DFT results

formula & system & method & remark & theoretical mean energy of the lowest minority-spin V d level in the gap (above the valence band edge) [eV] & theoretical bottom of the lowest minority-spin V d level in the gap (above the valence band edge) [eV] & theoretical top of the lowest minority-spin V d level in the gap (above the valence band edge) [eV] & filling of the lowest minority-spin V d level in the gap [%] & share on V of the lowest minority-spin V d level in the gap [%] \\
\hline
V-doped 3C-SiC (F-43m) with 3.12% of the C sites substituted (1.5×10²¹ cm⁻³) & ordered doping, neutral 3m-symmetry centers, lattice parameters constrained to undoped r2SCAN values, excluding spin-orbit coupling & HSE06 on r2SCAN geometries & not checked against measurements; the valence band edge is ill-defined & 0.71 & 0.71 & 0.710 & 100 & 40 \\